Crystal, Symmetry, Method, Adsorption energy for NH3 bound to a cationic metal or metalloid centre [eV]
MoCaO3 (110) surface, "Pnma, no. 62", r2SCAN+U, -1.42